adsorbed CH<sub>3</sub>OH on Ir(111) with preadsorbed CH<sub>2</sub>CHCH<sub>2</sub> at 2.9 per nm², 1.03 nm² surface supercell; rev-vdW-DF2; net Bader charge on the adsorbate: -0.06 e; work function change on adsorption: 0.18 eV; highest harmonic wavenumber of the adsorbate: 3361 cm-1
Ni(acac) adsorbed on Al-terminated NiAl(100), acac: acetylacetonate; rev-vdW-DF2; net Bader charge on the adsorbate: -3.59 e; work function change on adsorption (one adsorbate per 1.0 nm²): -0.28 eV; highest harmonic wavenumber of the adsorbate: 3040 cm-1
SiH4 adsorbed on Mo(321) precovered with 6.3 Br per nm², 1.11 nm² cell; rev-vdW-DF2 (remark: the layer rearranges into a higher form than its reference, and a lower one may exist; an adsorbed state may be short-lived; it may split as it lands); net Bader charge on the adsorbate: -0.52 e; work function change on adsorption: 0.01 eV; highest harmonic wavenumber of the adsorbate: 2146 cm-1
H<sub>2</sub>/Rh(211) with 2.2 acac nm⁻² preadsorbed, 1.78 nm² cell, acac: acetylacetonate; rev-vdW-DF2 (remark: it may split as it lands); net Bader charge on the adsorbate: 0.04 e; work function change on adsorption: -0.17 eV; highest harmonic wavenumber of the adsorbate: 2427 cm-1
O<sub>3</sub> adsorbate on α-quartz SiO<sub>2</sub>(10-10), vicinal silanol density 7.6 nm⁻², undissociated, 0.76 molecules/nm²; r2SCAN+rVV10; net Bader charge on the adsorbate: -0.03 e; vacuum level shift on adsorption: -0.14 eV